{"formula": "amorphous (HfO₂)₀.₇₉₅(Nb₂O₅)₀.₂₀₅", "xc": "r²SCAN+rVV10", "remark": "a learned potential made the glass", "vibrational specific heat (harmonic, T = 500 K) [kJ/(kg K)]": 0.381, "vibrational specific heat (harmonic, T = 600 K) [kJ/(kg K)]": 0.394}
{"formula": "amorphous Zr63Si29Hf8 oxide", "xc": "r²SCAN+rVV10", "remark": "a learned potential made the glass", "vibrational specific heat (harmonic, T = 500 K) [kJ/(kg K)]": 0.576, "vibrational specific heat (harmonic, T = 600 K) [kJ/(kg K)]": 0.601}
{"formula": "amorphous (Ta₂O₅)₀.₆(BaO)₀.₂₀₈(GeO₂)₀.₁₉₂", "xc": "r²SCAN+rVV10", "remark": "a learned potential made the glass", "vibrational specific heat (harmonic, T = 500 K) [kJ/(kg K)]": 0.359, "vibrational specific heat (harmonic, T = 600 K) [kJ/(kg K)]": 0.372}
{"formula": "amorphous Al₀.₅₂B₀.₄₈O₀.₆₁₄N₀.₅₉", "xc": "r²SCAN+rVV10", "remark": "a learned potential made the glass", "vibrational specific heat (harmonic, T = 100 K) [kJ/(kg K)]": 0.220, "vibrational specific heat (harmonic, T = 150 K) [kJ/(kg K)]": 0.390, "vibrational specific heat (harmonic, T = 200 K) [kJ/(kg K)]": 0.550, "vibrational specific heat (harmonic, T = 250 K) [kJ/(kg K)]": 0.690, "vibrational specific heat (harmonic, T = 300 K) [kJ/(kg K)]": 0.809, "vibrational specific heat (harmonic, T = 400 K) [kJ/(kg K)]": 0.991}
{"formula": "amorphous (SnO₂)₀.₅₆(ZnO)₀.₄₄", "xc": "r²SCAN+rVV10", "remark": "a learned potential made the glass", "vibrational specific heat (harmonic, T = 100 K) [kJ/(kg K)]": 0.179, "vibrational specific heat (harmonic, T = 150 K) [kJ/(kg K)]": 0.263, "vibrational specific heat (harmonic, T = 200 K) [kJ/(kg K)]": 0.328, "vibrational specific heat (harmonic, T = 250 K) [kJ/(kg K)]": 0.375, "vibrational specific heat (harmonic, T = 300 K) [kJ/(kg K)]": 0.410, "vibrational specific heat (harmonic, T = 400 K) [kJ/(kg K)]": 0.454}
{"formula": "amorphous W₅₉Cu₄₁", "xc": "DFT (r2SCAN)", "remark": "a learned potential made the glass", "vibrational specific heat (harmonic, T = 100 K) [kJ/(kg K)]": 0.125, "vibrational specific heat (harmonic, T = 150 K) [kJ/(kg K)]": 0.153, "vibrational specific heat (harmonic, T = 200 K) [kJ/(kg K)]": 0.166, "vibrational specific heat (harmonic, T = 250 K) [kJ/(kg K)]": 0.172, "vibrational specific heat (harmonic, T = 300 K) [kJ/(kg K)]": 0.176, "vibrational specific heat (harmonic, T = 400 K) [kJ/(kg K)]": 0.180}
{"formula": "amorphous (SnO₂)₀.₅₆(ZnO)₀.₂₉₇(Al₂O₃)₀.₁₀₃(In₂O₃)₀.₀₄", "xc": "r²SCAN+rVV10", "remark": "a learned potential made the glass", "vibrational specific heat (harmonic, T = 100 K) [kJ/(kg K)]": 0.176, "vibrational specific heat (harmonic, T = 150 K) [kJ/(kg K)]": 0.264, "vibrational specific heat (harmonic, T = 200 K) [kJ/(kg K)]": 0.335, "vibrational specific heat (harmonic, T = 250 K) [kJ/(kg K)]": 0.388, "vibrational specific heat (harmonic, T = 300 K) [kJ/(kg K)]": 0.428, "vibrational specific heat (harmonic, T = 400 K) [kJ/(kg K)]": 0.479}
{"formula": "amorphous (In₂O₃)₀.₄₁₁(Ga₂O₃)₀.₁₄(ZnO)₀.₂₃₃(SnO₂)₀.₂₁₇", "xc": "r²SCAN+rVV10", "remark": "a learned potential made the glass", "vibrational specific heat (harmonic, T = 500 K) [kJ/(kg K)]": 0.455, "vibrational specific heat (harmonic, T = 600 K) [kJ/(kg K)]": 0.469}
{"formula": "amorphous Co₅₇Fe₂₈B₁₅", "xc": "DFT (r2SCAN)", "remark": "a learned potential made the glass", "vibrational specific heat (harmonic, T = 500 K) [kJ/(kg K)]": 0.465, "vibrational specific heat (harmonic, T = 600 K) [kJ/(kg K)]": 0.473}
{"formula": "amorphous Ge₁₅Si₂₁Te₅₆Se₈", "xc": "r²SCAN+rVV10", "remark": "a learned potential made the glass", "vibrational specific heat (harmonic, T = 100 K) [kJ/(kg K)]": 0.182, "vibrational specific heat (harmonic, T = 150 K) [kJ/(kg K)]": 0.213, "vibrational specific heat (harmonic, T = 200 K) [kJ/(kg K)]": 0.230, "vibrational specific heat (harmonic, T = 250 K) [kJ/(kg K)]": 0.241, "vibrational specific heat (harmonic, T = 300 K) [kJ/(kg K)]": 0.247, "vibrational specific heat (harmonic, T = 400 K) [kJ/(kg K)]": 0.254}
{"formula": "amorphous Ni₈₁B₁₉", "xc": "DFT (r2SCAN)", "remark": "a learned potential made the glass", "vibrational specific heat (harmonic, T = 500 K) [kJ/(kg K)]": 0.476, "vibrational specific heat (harmonic, T = 600 K) [kJ/(kg K)]": 0.484}
{"formula": "amorphous Ta90Si10 oxide", "xc": "r²SCAN+rVV10", "remark": "a learned potential made the glass", "vibrational specific heat (harmonic, T = 100 K) [kJ/(kg K)]": 0.132, "vibrational specific heat (harmonic, T = 150 K) [kJ/(kg K)]": 0.193, "vibrational specific heat (harmonic, T = 200 K) [kJ/(kg K)]": 0.240, "vibrational specific heat (harmonic, T = 250 K) [kJ/(kg K)]": 0.277, "vibrational specific heat (harmonic, T = 300 K) [kJ/(kg K)]": 0.305, "vibrational specific heat (harmonic, T = 400 K) [kJ/(kg K)]": 0.343}